Task: estimate the DFT-PBEsol result for tetragonal RhMo<sub>4</sub>V<sub>5</sub> (110) [P4/mmm, no. 123] (4.3 Å thick film).
Answer: surface energy 2.9 J/m2

Q: What does r2SCAN-L give for the (11-20) surface of CuGeAsS [R3m] (9.6 Å film) (remark: doubtful: it includes the strain energy of another functional's geometry)?
A: The surface energy is 0.6 J/m2.

Q: What does HSE12s give for cubic AlIrTcTa (110) [F-43m, no. 216] (8.7 Å thick film) (remark: doubtful: it includes the strain energy of another functional's geometry)?
A: The surface energy is 3.2 J/m2.

Q: What does PET-MAD-S 1.6 (machine-learned potential) give for orthorhombic InMg<sub>2</sub>Ca<sub>8</sub> (010) [Imm2, no. 44] (8.8 Å thick film)?
A: The surface energy is 0.5 J/m2.